DFT results

| Compound | Space group | Functional | Result |
|---|---|---|---|
| BiLaCa | I4/mmm | PBEsol with the coupling to phonons | electronic specific heat coefficient γ 5.44 mJ/(mol K²) |
| TiBaNa₂S₄ | I4̄2d | PBEsol | E_form -1.55 eV per atom |
| NaPSe₂ | Pm | r2SCAN | me* 0.16 m_0 |
| SnTiCa₂O₆ | P2₁/c | r2SCAN with independent particles and G0W0's gap, at long wavelengths | independent-particle birefringence Δn in the long-wavelength limit 0.023; independent-particle refractive index in the long-wavelength limit 2.02 |
| La₃CaON₃ | I4̄3m | r2SCAN+rVV10 | volumetric mass density 6.12 g/cm^3; formation energy with respect to competing phases 46 meV/atom; cohesion energy 5.99 eV per atom |
| Hg₅P₂Cl₄ | I4̄ | r2SCAN+rVV10 | E_form -0.50 eV per atom |
| Zn₂Ba₂Sb₃ | I4/mmm | r2SCAN+rVV10 | average volume per atom 30.2 Å³ per atom |
| SnCu₂Y₂Si | P3m1 | r2SCAN | magnetic moment 0.00 μB per atom |